Relaxed structures from a DFT study of SiHI2 adsorbed on Si-terminated TaSi2(10-12) precovered with 7.9 CH3 per nm²

They can include metastable forms and reference structures, such as a clean host or a free molecule. Learned potentials proposed many of the starting structures, and made any amorphous part.

A slab (C12H37I2Si61Ta27), relaxed in rev-vdW-DF2 with the first 45 atoms held:
139
Lattice="14.3049 0 0 -4.6427 10.6756 0 0 0 25" pbc="T T F"
Si 10.787 1.638 6
Si 6.519 2.264 6.038
Si -0.298 5.197 6
Si 9.74 5.822 6.038
Si 2.923 8.755 6
Si -1.344 9.381 6.038
Si 13.721 0.529 6.488
Si 2.636 4.087 6.488
Si 5.857 7.646 6.488
Ta 8.317 0.564 6.88
Si 4.068 1.101 6.86
Ta 11.538 4.123 6.88
Si 7.289 4.66 6.86
Ta 0.454 7.681 6.88
Si 10.509 8.218 6.86
Ta 0.257 3.004 7.31
Ta 3.478 6.563 7.31
Ta 6.698 10.121 7.31
Ta 1.67 0.107 7.74
Ta 4.891 3.665 7.74
Ta 8.112 7.224 7.74
Si 9.069 3.049 7.759
Si -2.015 6.607 7.759
Si 1.205 10.166 7.759
Si 12.182 1.921 8.132
Si 1.098 5.48 8.132
Si 4.319 9.038 8.132
Si 6.761 2.045 8.581
Si 2.493 2.671 8.62
Si 9.981 5.604 8.581
Si 5.714 6.229 8.62
Si -1.103 9.162 8.581
Si 8.935 9.788 8.62
Si 9.695 0.936 9.069
Si -1.389 4.494 9.069
Si 1.831 8.053 9.069
Si 0.042 1.508 9.442
Si 3.263 5.067 9.442
Si 6.483 8.625 9.442
Ta 4.291 0.971 9.461
Ta 7.512 4.53 9.461
Ta 10.733 8.088 9.461
Ta 10.536 3.411 9.891
Ta -0.548 6.97 9.891
Ta 2.672 10.528 9.891
Ta 11.947 0.525 10.239
Si 5.05 3.451 10.309
Ta 0.872 4.072 10.317
Si 8.29 7.005 10.32
Ta 4.095 7.632 10.293
Si -2.832 10.588 10.321
Si 8.181 2.317 10.661
Si 11.391 5.856 10.703
Si 0.312 9.448 10.665
Si 1.703 6.668 11.13
Si 12.778 3.102 11.224
Si 5.925 6.021 11.245
Si 9.15 9.59 11.225
Si 2.685 2.469 11.329
Si 4.902 10.177 11.254
Si 5.631 1.385 11.813
Si 8.929 4.945 11.8
Si -2.23 8.511 11.754
Ta 3.525 5.024 11.945
Ta 0.23 1.386 12.009
Ta 6.721 8.503 11.971
Si 2.471 9.047 12.126
Si 10.338 1.9 12.158
Si -0.739 5.446 12.157
Ta 6.599 3.784 12.328
Ta 3.336 0.201 12.368
Ta 9.775 7.367 12.396
Ta 0.077 7.976 12.735
Si 12.123 0.191 12.756
Ta 7.909 0.93 12.758
Si 1.246 4.237 12.905
Ta 11.182 4.418 12.935
Si 4.159 7.5 12.949
Si 7.411 6.324 13.169
Si 4.259 2.877 13.301
Si -3.644 9.961 13.366
Si -2.204 6.747 13.557
Si 1.01 10.261 13.643
Si 8.899 3.176 13.729
Si 2.043 6.464 13.799
Si 12.325 2.206 13.858
H 0.634 1.856 14.033
C 0.878 2.951 14.249
Si 5.685 8.806 14.315
H 9.731 0.563 14.449
H 6.342 4.23 14.416
H 9.395 7.761 14.433
H 3.592 10.136 14.374
H 3.159 0.64 14.494
C 6.635 5.316 14.595
C 9.676 8.856 14.596
C -2.314 10.594 14.718
H -0.356 8.232 14.78
H 8.694 9.305 14.805
C 4.61 10.309 14.807
H 1.787 2.864 14.862
H 0.077 3.322 14.909
H 5.681 5.785 14.879
C -1.187 7.471 14.986
C 4.225 2.82 15.231
H 1.649 0.532 15.332
H -1.874 9.822 15.352
H 13.267 0.61 15.535
H 7.315 5.268 15.456
H -0.702 6.651 15.53
H 10.254 8.77 15.527
C 12.546 1.437 15.617
H 7.411 2.283 15.568
H 5.216 2.503 15.589
C 8.408 2.75 15.562
H 4.05 3.842 15.598
Si 11.206 4.478 15.56
C 1.219 10.38 15.557
H 3.485 2.159 15.702
C 2.365 6.205 15.672
H -1.835 8.005 15.695
H 6.391 0.595 15.921
H 3.416 5.948 15.867
H 1.787 9.493 15.88
H 4.441 10.417 15.89
H 11.583 1.022 15.951
H 9.123 2.06 16.023
H 7.066 7.469 16.012
C 6.252 8.203 16.023
H 0.234 10.345 16.048
H 1.719 5.415 16.084
H 8.363 3.644 16.201
H 2.13 7.134 16.217
H 10.788 3.285 16.347
H 12.897 2.136 16.387
H 5.409 7.795 16.604
H 6.615 9.094 16.563
I 9.744 6.112 16.953
I -1.008 4.688 17.19

A slab (C12H37I2Si61Ta27), relaxed in rev-vdW-DF2 with the first 45 atoms held:
139
Lattice="14.3049 0 0 -4.6427 10.6756 0 0 0 25" pbc="T T F"
Si 10.787 1.638 6
Si 6.519 2.264 6.038
Si -0.298 5.197 6
Si 9.74 5.822 6.038
Si 2.923 8.755 6
Si -1.344 9.381 6.038
Si 13.721 0.529 6.488
Si 2.636 4.087 6.488
Si 5.857 7.646 6.488
Ta 8.317 0.564 6.88
Si 4.068 1.101 6.86
Ta 11.538 4.123 6.88
Si 7.289 4.66 6.86
Ta 0.454 7.681 6.88
Si 10.509 8.218 6.86
Ta 0.257 3.004 7.31
Ta 3.478 6.563 7.31
Ta 6.698 10.121 7.31
Ta 1.67 0.107 7.74
Ta 4.891 3.665 7.74
Ta 8.112 7.224 7.74
Si 9.069 3.049 7.759
Si -2.015 6.607 7.759
Si 1.205 10.166 7.759
Si 12.182 1.921 8.132
Si 1.098 5.48 8.132
Si 4.319 9.038 8.132
Si 6.761 2.045 8.581
Si 2.493 2.671 8.62
Si 9.981 5.604 8.581
Si 5.714 6.229 8.62
Si -1.103 9.162 8.581
Si 8.935 9.788 8.62
Si 9.695 0.936 9.069
Si -1.389 4.494 9.069
Si 1.831 8.053 9.069
Si 0.042 1.508 9.442
Si 3.263 5.067 9.442
Si 6.483 8.625 9.442
Ta 4.291 0.971 9.461
Ta 7.512 4.53 9.461
Ta 10.733 8.088 9.461
Ta 10.536 3.411 9.891
Ta -0.548 6.97 9.891
Ta 2.672 10.528 9.891
Ta 11.954 0.533 10.248
Si 5.042 3.434 10.312
Ta 0.875 4.068 10.322
Si 8.283 7.011 10.31
Ta 4.094 7.644 10.302
Si -2.797 10.592 10.342
Si 8.172 2.291 10.664
Si 11.394 5.859 10.698
Si 0.318 9.461 10.684
Si 1.703 6.678 11.134
Si 12.77 3.119 11.228
Si 5.912 6.035 11.243
Si 9.132 9.574 11.187
Si 4.898 10.189 11.266
Si 2.699 2.443 11.355
Si 8.93 4.961 11.739
Si -2.204 8.492 11.753
Si 5.614 1.385 11.894
Ta 3.519 5.024 11.943
Ta 0.215 1.418 12.006
Ta 6.724 8.504 11.971
Si 10.347 1.889 12.148
Si 2.478 9.08 12.137
Si -0.74 5.452 12.152
Ta 6.597 3.808 12.299
Ta 9.78 7.366 12.374
Ta 3.314 0.177 12.523
Ta 0.084 7.979 12.742
Si 12.148 0.183 12.765
Ta 7.927 0.963 12.833
Si 1.237 4.228 12.897
Ta 11.167 4.426 12.935
Si 4.15 7.491 12.961
Si 7.432 6.329 13.148
Si -3.768 9.878 13.147
Si 4.259 2.925 13.333
Si 8.921 3.229 13.63
Si -2.199 6.742 13.557
Si 2.034 6.443 13.801
Si 1.063 10.224 13.75
Si 12.321 2.208 13.854
H 0.644 1.859 14.058
C 0.845 2.963 14.253
H 6.325 4.242 14.349
Si 5.729 8.722 14.334
H 3.724 10.131 14.31
H 9.903 0.491 14.504
H 9.55 7.784 14.489
C 6.671 5.307 14.559
C 9.815 8.89 14.612
C 2.914 0.225 14.813
H -0.318 8.172 14.78
C 4.719 10.259 14.815
H 1.749 2.905 14.876
H 0.033 3.336 14.897
H 5.737 5.793 14.878
H 8.857 9.326 14.93
H 7.48 1.528 14.957
C -1.197 7.47 14.989
H 2.036 0.81 15.127
C 8.181 2.385 15.202
H -1.898 9.888 15.201
C 4.303 2.965 15.253
H 3.754 0.613 15.396
H 7.365 5.207 15.407
H 13.379 0.681 15.517
H -3.796 8.86 15.464
C 12.58 1.433 15.606
H 5.12 2.327 15.624
H 4.51 3.999 15.56
Si 11.09 4.41 15.56
H -0.766 6.645 15.572
H 7.521 3.091 15.725
C 2.313 6.16 15.674
H -1.818 8.078 15.662
C 1.309 10.11 15.659
H 3.386 2.643 15.761
H 2.181 9.46 15.833
H 11.656 0.921 15.916
H 8.93 2.002 15.906
H 3.342 5.836 15.885
H 4.48 10.347 15.886
H 7.099 7.389 16.046
C 6.276 8.11 16.045
H 1.616 5.403 16.068
H 6.149 0.398 16.152
H 2.121 7.097 16.222
H 0.442 9.651 16.155
H 10.649 3.178 16.285
H 12.856 2.142 16.395
H 5.429 7.69 16.612
H 6.618 9.005 16.593
I 9.589 6.001 16.932
I -1.156 4.667 17.218

A slab (C12H36Si60Ta27), relaxed in rev-vdW-DF2 with the first 45 atoms held:
135
Lattice="14.3049 0 0 -4.6427 10.6756 0 0 0 25" pbc="T T F"
Si 10.787 1.638 6
Si 6.519 2.264 6.038
Si -0.298 5.197 6
Si 9.74 5.822 6.038
Si 2.923 8.755 6
Si -1.344 9.381 6.038
Si 13.721 0.529 6.488
Si 2.636 4.087 6.488
Si 5.857 7.646 6.488
Ta 8.317 0.564 6.88
Si 4.068 1.101 6.86
Ta 11.538 4.123 6.88
Si 7.289 4.66 6.86
Ta 0.454 7.681 6.88
Si 10.509 8.218 6.86
Ta 0.257 3.004 7.31
Ta 3.478 6.563 7.31
Ta 6.698 10.121 7.31
Ta 1.67 0.107 7.74
Ta 4.891 3.665 7.74
Ta 8.112 7.224 7.74
Si 9.069 3.049 7.759
Si -2.015 6.607 7.759
Si 1.205 10.166 7.759
Si 12.182 1.921 8.132
Si 1.098 5.48 8.132
Si 4.319 9.038 8.132
Si 6.761 2.045 8.581
Si 2.493 2.671 8.62
Si 9.981 5.604 8.581
Si 5.714 6.229 8.62
Si -1.103 9.162 8.581
Si 8.935 9.788 8.62
Si 9.695 0.936 9.069
Si -1.389 4.494 9.069
Si 1.831 8.053 9.069
Si 0.042 1.508 9.442
Si 3.263 5.067 9.442
Si 6.483 8.625 9.442
Ta 4.291 0.971 9.461
Ta 7.512 4.53 9.461
Ta 10.733 8.088 9.461
Ta 10.536 3.411 9.891
Ta -0.548 6.97 9.891
Ta 2.672 10.528 9.891
Ta 11.955 0.526 10.265
Si 5.041 3.436 10.32
Ta 0.876 4.062 10.315
Si 8.272 7.007 10.312
Ta 4.096 7.63 10.304
Si -2.802 10.582 10.342
Si 8.164 2.317 10.659
Si 11.383 5.883 10.671
Si 0.303 9.452 10.687
Si 1.704 6.672 11.13
Si 12.786 3.103 11.17
Si 5.927 6.03 11.247
Si 9.13 9.568 11.194
Si 4.896 10.165 11.274
Si 2.694 2.445 11.358
Si 8.884 4.939 11.731
Si -2.218 8.477 11.771
Si 5.584 1.377 11.887
Ta 3.525 5.023 11.946
Ta 0.214 1.41 12.012
Ta 6.724 8.507 11.973
Si 10.348 1.875 12.107
Si -0.755 5.419 12.114
Si 2.486 9.063 12.133
Ta 6.554 3.801 12.363
Ta 9.758 7.348 12.387
Ta 3.278 0.171 12.528
Si 12.163 0.177 12.818
Ta 7.906 0.924 12.765
Ta 11.14 4.402 12.761
Ta 0.075 7.942 12.75
Si 1.236 4.225 12.888
Si 4.143 7.509 12.982
Si 7.411 6.345 13.184
Si -3.775 9.864 13.156
Si 4.238 2.912 13.353
Si 8.84 3.206 13.508
Si -2.212 6.681 13.534
Si 1 10.215 13.663
Si 12.333 2.278 13.758
Si 2.024 6.424 13.791
H 0.654 1.88 14.09
C 0.874 2.98 14.278
Si 5.676 8.851 14.302
H 3.633 10.224 14.365
H 9.786 0.641 14.478
H 6.321 4.284 14.452
H 9.482 7.818 14.513
C 6.606 5.371 14.63
C 9.825 8.898 14.659
C 2.866 0.175 14.834
C 4.648 10.389 14.815
H 1.789 2.923 14.883
H 0.062 3.359 14.913
H 10.785 4.481 14.862
H 5.649 5.85 14.887
H -0.276 7.98 14.855
C 9.756 3.993 15.005
C -1.195 7.315 15.029
H 8.912 9.399 15.013
H 1.938 0.667 15.17
H -1.825 9.821 15.215
C 4.273 2.96 15.279
H 3.672 0.651 15.396
H 9.161 4.798 15.455
H 7.243 5.307 15.524
H -3.741 8.837 15.47
C 1.415 10.359 15.54
H 5.129 2.372 15.644
H 4.428 4.007 15.571
H -0.805 6.443 15.573
C 12.431 1.908 15.655
C 2.252 6.139 15.682
H -1.802 7.928 15.71
H 6.518 0.636 15.846
H 3.379 2.593 15.797
H 9.958 3.215 15.755
H 2.121 9.547 15.775
H 13.257 1.21 15.863
H 3.27 5.808 15.929
H 4.46 10.482 15.896
H 11.496 1.427 15.984
H 7.132 7.562 15.972
C 6.312 8.287 16.009
H 1.547 5.379 16.058
H 0.506 10.203 16.14
H 2.051 7.079 16.221
H 12.577 2.82 16.256
H 6.686 9.192 16.517
H 5.499 7.877 16.631
